DFT-HSE06 gives V_MoV_S vacancy complex on adjacent sites in freestanding monolayer 2H-MoS$_2$ (remark: a charge is only barely stable; such values missed their lab check) a charge-state transition level (+/0) referenced to the VBM of 0.12 eV, a charge-state transition level (+/0) under the CBM of 2.10 eV and a charge-state transition energy E(+1/0) on the absolute vacuum scale of -6.25 eV.
HISS gives Pd$_{\mathrm{Ti}}$ in rutile TiO$_2$ in No. 136 (spin state with total moment 1 μB for defect charge +1 and 0 μB for defect charge 0) (remark: the same atoms are lower as another defect; depends on the cell's size; the host itself traps this carrier about as well; this method missed its lab check) a charge-state transition level (+/0) referenced to the VBM of 0.79 eV and a charge-state transition level (+/0) under the CBM of 3.37 eV.
r²SCAN with HSE06 band edges predicts that Ni$_{\mathrm{Si}}$ in Si$_2$CN$_4$ in No. 41 (remark: less sure for a partly filled d or f shell; the host's gap may be too narrow; this method missed its lab check) has a charge-state transition level (+/0) referenced to the VBM of 0.57 eV, a charge-state transition level (+/0) under the CBM of 5.20 eV, a charge-state transition level (0/-) referenced to the VBM of 1.29 eV, a charge-state transition level (0/-) under the CBM of 4.48 eV, a charge-state transition level (-/2-) referenced to the VBM of 2.98 eV and a charge-state transition level (-/2-) under the CBM of 2.79 eV.
r²SCAN with HSE06 band edges + a polaron self-interaction correction predicts that Li$_{\mathrm{Zr}}$ in ordered Hf$_{0.5}$Zr$_{0.5}$O$_2$ in No. 65 (remark: the host's gap may be too narrow; the carriers probably lie mostly on the host's atoms) has a charge-state transition level (+/2-) referenced to the VBM of 1.01 eV, a charge-state transition level (+/2-) under the CBM of 4.29 eV, a charge-state transition level (2-/3-) referenced to the VBM of 1.20 eV and a charge-state transition level (2-/3-) under the CBM of 4.10 eV.
DFT-HSE06 predicts that Nb$_{\mathrm{Al}}$ in YAl$_3$N$_4$ in No. 8 (ordered alloy, Wyckoff position 2a, coordinated by 4 N at an average distance of 1.95 Å) (remark: less sure for a partly filled d or f shell; the host's gap may be too narrow) has a charge-state transition level (2+/+) referenced to the VBM of 2.43 eV, a charge-state transition level (2+/+) under the CBM of 1.30 eV, a charge-state transition level (+/0) referenced to the VBM of 2.87 eV and a charge-state transition level (+/0) under the CBM of 0.86 eV.
DFT-HSE06 gives vanadium on Mo's site beside O on Te's site in free-standing monolayer 2H-MoTe2 (remark: the defect holds the carrier little better than the perfect sheet does; such values missed their lab check) a charge-state transition level (-/2-) referenced to the VBM of 1.71 eV, a charge-state transition level (-/2-) under the CBM of -0.14 eV and a charge-state transition energy E(-1/-2) on the absolute vacuum scale of -3.50 eV.
r²SCAN+rVV10 + spin-orbit coupling predicts that Te on S's site beside a vacancy of S across the layer in free-standing monolayer 2H-WS$_2$ (remark: such values missed their lab check) has a charge-state transition level (0/-) referenced to the VBM of 1.59 eV, a charge-state transition level (0/-) under the CBM of 0.13 eV and a charge-state transition energy E(0/-1) on the absolute vacuum scale of -4.14 eV.
DFT-r2SCAN predicts that S$_{\mathrm{O}}$–Sn$_{\mathrm{Hf}}$ in monoclinic HfO$_2$ (minimum-energy configuration at every charge state) (remark: its two charges lie on unlike sites or axes; not checked against measurements) has a charge-state transition level (0/2-) referenced to the VBM of 3.84 eV, a pressure coefficient of the energy separation from the VBM up to the (0/-2) level of 33 meV/GPa and a pressure coefficient of the energy separation from the (0/-2) level up to the CBM of -27 meV/GPa.
DD-RSH-CAM predicts that Rh$_{\mathrm{Zn}}$ in ordered ZnSe$_{0.25}$S$_{0.75}$ in No. 215 (ordered alloy) (remark: less sure for a partly filled d or f shell; a charge may not be stable) has a charge-state transition level (2+/+) referenced to the VBM of 0.10 eV and a charge-state transition level (2+/+) under the CBM of 3.61 eV.
DD-PBE0 on r²SCAN geometries gives an extra Ge atom in organosilicate glass (SiCOH) with one methyl group to three Si (mean over cells' lowest sites) (remark: not checked against measurements; the glass is a bond-switching model) a charge-state transition level (2+/+) referenced to the VBM of 4.22 eV and a charge-state transition level (+/0) referenced to the VBM of 4.41 eV.
DD-r²SCAN gives Zn on C's site in C in Fd-3m (net spin 1 μB at charge -1 and 0 μB at charge -2) a charge-state transition level (-/2-) referenced to the VBM of 3.15 eV and a charge-state transition level (-/2-) under the CBM of 2.44 eV.
DFT-HSE06 predicts that Nb$_{\mathrm{Si}}$ in zincblende Si$_{0.5}$Ge$_{0.5}$ (ordered alloy, lowest-energy configuration for each charge state) (remark: not checked against measurements) has a charge-state transition level (0/-) referenced to the VBM of 0.45 eV, a pressure coefficient of the energy separation from the VBM up to the (0/-1) level of 4 meV/GPa and a pressure coefficient of the energy separation from the (0/-1) level up to the CBM of -22 meV/GPa.
HISS predicts that C on Al's site next to a vacancy of O in alpha-Al2O3 in R-3c (net spin 1 μB at charge -2 and 0 μB at charge -3, in a metastable form at charge -2) (remark: it has rearranged away from the named sites; the same atoms are lower as another defect; one charge is never the lowest (negative U); a lower electronic state was found; this method missed its lab check) has a charge-state transition level (2-/3-) referenced to the VBM of 3.35 eV and a charge-state transition level (2-/3-) under the CBM of 6.09 eV.
DD-r²SCAN predicts that N$_{\mathrm{O}}$–Zn$_{\mathrm{i}}$ in ZnO (minimum-energy configuration at every charge state) (remark: not checked against measurements) has a charge-state transition level (2+/+) referenced to the VBM of 0.64 eV, a pressure coefficient of the energy separation from the VBM up to the (+2/+1) level of -21 meV/GPa and a pressure coefficient of the energy separation from the (+2/+1) level up to the CBM of 37 meV/GPa.
DD-RSH-CAM gives Mo$_{\mathrm{i}}$ in rhombohedral perovskite LaAlO$_3$ (remark: a lower state may be missing; the guest may have taken a host atom's site; less sure for a partly filled d or f shell; r2SCAN misplaces the host's 4f levels; the host's gap may be too wide; this method missed its lab check) a charge-state transition level (5+/4+) referenced to the VBM of 2.53 eV, a charge-state transition level (5+/4+) under the CBM of 3.89 eV, a charge-state transition level (4+/2+) referenced to the VBM of 3.23 eV and a charge-state transition level (4+/2+) under the CBM of 3.18 eV.
r²SCAN with HSE06 band edges gives K$_{\mathrm{In}}$ in ordered In$_{0.5}$Al$_{0.5}$P in No. 115 (remark: a charge may not be stable) a charge-state transition level (+/0) referenced to the VBM of 0.52 eV, a charge-state transition level (+/0) under the CBM of 1.75 eV, a charge-state transition level (0/-) referenced to the VBM of 0.73 eV and a charge-state transition level (0/-) under the CBM of 1.53 eV.
r²SCAN+rVV10 with HSE06 band edges gives Te$_{\mathrm{Se}}$ in orthorhombic Sb$_2$Se$_3$ in No. 62 (at the 4c position, 3 × Sb at ⟨d⟩ = 2.87 Å) (remark: a charge may not be stable) a charge-state transition level (2+/0) referenced to the VBM of 0.25 eV and a charge-state transition level (2+/0) under the CBM of 1.16 eV.
DD-r²SCAN predicts that Cr$_{\mathrm{Sn}}$ in tetragonal rutile SnO$_2$ (spin state with total moment 2 μB for defect charge +2 and 1 μB for defect charge +1) (remark: the spin is unsure) has a charge-state transition level (2+/+) referenced to the VBM of 0.98 eV and a charge-state transition level (2+/+) under the CBM of 3.01 eV.
DFT-HSE06 predicts that Ir$_{\mathrm{Ti}}$ in rhombohedral BaTiO$_3$ (remark: spin-orbit coupling matters here, and is left out; less sure for a partly filled d or f shell; the host's gap is unsure) has a charge-state transition level (3+/2+) referenced to the VBM of 0.56 eV, a charge-state transition level (3+/2+) under the CBM of 3.60 eV, a charge-state transition level (2+/+) referenced to the VBM of 1.59 eV and a charge-state transition level (2+/+) under the CBM of 2.57 eV.
DFT-r2SCAN predicts that N$_{\mathrm{O}}$–N$_{\mathrm{O}}$ in MgO (minimum-energy configuration at every charge state) (remark: not checked against measurements) has a charge-state transition level (2+/-) referenced to the VBM of 1.43 eV, a pressure coefficient of the energy separation from the VBM up to the (+2/-1) level of -16 meV/GPa and a pressure coefficient of the energy separation from the (+2/-1) level up to the CBM of 77 meV/GPa.
DD-RSH-CAM predicts that Re$_{\mathrm{Ga}}$ in ordered Ga$_{0.25}$Al$_{0.75}$P in No. 215 (ordered alloy) (remark: spin-orbit coupling matters here, and is left out; less sure for a partly filled d or f shell) has a charge-state transition level (2+/+) referenced to the VBM of 0.37 eV, a charge-state transition level (2+/+) under the CBM of 2.09 eV, a charge-state transition level (+/0) referenced to the VBM of 0.94 eV, a charge-state transition level (+/0) under the CBM of 1.52 eV, a charge-state transition level (0/-) referenced to the VBM of 2.23 eV and a charge-state transition level (0/-) under the CBM of 0.23 eV.
DD-r²SCAN predicts that Ti$_{\mathrm{Ga}}$–Va$_{\mathrm{O}}$ in β-Ga$_2$O$_3$ (with the Ga site 6-coordinated by O (⟨d⟩ = 2.00 Å) and the O site 3-coordinated by Ga (⟨d⟩ = 1.87 Å), net spin moment 1 μ_B at q = +2, 0 μ_B at q = +1, q = +2 metastable) (remark: one charge is never the lowest (negative U); the pair isn't bound at some charges) has a charge-state transition level (2+/+) referenced to the VBM of 2.44 eV and a charge-state transition level (2+/+) under the CBM of 3.10 eV.
G0W0 from r²SCAN + r²SCAN relaxation energies predicts that Pt on Sn's site in Zn2SnO4 in P4122 (remark: spin-orbit coupling matters here, and is left out; less sure for a partly filled d or f shell; the carriers may be the host's own; a charge may not be stable; the host's gap may be too narrow; not converged with the cell's size; not checked against measurements) has a charge-state transition level (+/0) referenced to the VBM of 0.83 eV.
DFT-HSE06 predicts that Mg$_{\mathrm{Si}}$–Si$_{\mathrm{N}}$ in beta-Si$_3$N$_4$ (3-coordinate N site, mean N–Si bond length 1.73 Å, spin-only moments 0 μB (charge +1) and 1 μB (charge 0)) has a charge-state transition level (+/0) referenced to the VBM of 3.03 eV and a charge-state transition level (+/0) under the CBM of 2.74 eV.
r²SCAN with HSE06 band edges gives Re on Sc's site in cubic Sc2O3 in Ia-3 (on the 8a site with 6 O neighbours at a mean 2.12 Å) (remark: spin-orbit coupling matters here, and is left out; less sure for a partly filled d or f shell; the host's gap may be too narrow) a charge-state transition level (3+/2+) referenced to the VBM of 1.73 eV, a charge-state transition level (3+/2+) under the CBM of 3.97 eV, a charge-state transition level (2+/+) referenced to the VBM of 2.23 eV, a charge-state transition level (2+/+) under the CBM of 3.46 eV, a charge-state transition level (+/0) referenced to the VBM of 4.23 eV and a charge-state transition level (+/0) under the CBM of 1.46 eV.
G0W0 from r²SCAN + r²SCAN+rVV10 relaxation energies gives Rh$_{\mathrm{As}}$ in monoclinic As$_2$Se$_3$ (4e site, 3-fold Se coordination, ⟨d⟩ = 2.42 Å) (remark: less sure for a partly filled d or f shell; not converged with the cell's size; not checked against measurements) a charge-state transition level (0/-) referenced to the VBM of 1.56 eV.
DFT-HSE06 gives Ca$_{\mathrm{Sr}}$ in tausonite (SrTiO$_3$) (remark: the carriers may be the host's own; a charge may not be stable; the host's gap is unsure) a charge-state transition level (2+/0) referenced to the VBM of 0.66 eV and a charge-state transition level (2+/0) under the CBM of 2.67 eV.
DFT-r2SCAN gives Ta$_{\mathrm{Zr}}$ in monoclinic ZrO$_2$ in No. 14 (spin state with total moment 0 μB for defect charge +1 and 1 μB for defect charge 0) (remark: this method missed its lab check) a charge-state transition level (+/0) referenced to the VBM of 3.87 eV and a charge-state transition level (+/0) under the CBM of 0.28 eV.
DFT-r2SCAN gives As on Si's site next to Zn on Si's site in diamond cubic Si in Fd-3m (net spin 1 μB at charge 0 and 0 μB at charge -1) (remark: less sure for a partly filled level; depends on the cell's size; this method missed its lab check) a charge-state transition level (0/-) referenced to the VBM of 0.18 eV and a charge-state transition level (0/-) under the CBM of 0.59 eV.
DFT-r2SCAN predicts that C$_{\mathrm{Ge}}$–C$_{\mathrm{Ge}}$ in Ge (spin state with total moment 1 μB for defect charge -1 and 0 μB for defect charge -2) (remark: the spin is unsure; the pair isn't bound at some charges; one charge would lose its carrier to a band; this method missed its lab check) has a charge-state transition level (-/2-) referenced to the VBM of 0.47 eV and a charge-state transition level (-/2-) under the CBM of -0.03 eV.
r²SCAN with HSE06 band edges predicts that Ir$_{\mathrm{Ga}}$ in CuAu-ordered Ga$_{0.5}$Al$_{0.5}$As in No. 115 (ordered alloy) (remark: spin-orbit coupling matters here, and is left out; less sure for a partly filled d or f shell) has a charge-state transition level (+/0) referenced to the VBM of 0.69 eV, a charge-state transition level (+/0) under the CBM of 1.16 eV, a charge-state transition level (0/-) referenced to the VBM of 1.07 eV and a charge-state transition level (0/-) under the CBM of 0.77 eV.
r²SCAN with HSE06 band edges + a polaron self-interaction correction gives Hf$_{\mathrm{Ga}}$ in ordered Ga$_{0.75}$Al$_{0.25}$P in No. 215 (ordered alloy) (remark: spin-orbit coupling matters here, and is left out; less sure for a partly filled d or f shell; this method missed its lab check) a charge-state transition level (+/0) referenced to the VBM of 1.55 eV and a charge-state transition level (+/0) under the CBM of 0.74 eV.